Simulation summary

Calculations on thermal ALD of Rh on Rh(211) from Rh(EtCp)(chd), then H2 (doses: 10 Pa for 2 s then 100 Pa for 10 s, with 5 s purges, chd: 1,3-cyclohexadiene) with a mean-field microkinetic model on rev-vdW-DF2 (worse than guessing on published processes) (remark: this model missed its lab check; every site acts as a step edge in the model; the precursor already loosens a ligand as it lands; the model has no sink for the precursor's carbon, so any that stays limits growth; no growth of Rh, with solid C favoured; that may be false, as this functional puts deposition too far uphill) yield a net Rh growth per cycle (200 °C) of 0.00 atoms/nm².